compound, space group, system, theory, surface energy [J/m²]
Pd7Se4, P21212, (221) surface, r2SCAN meta-GGA, 0.87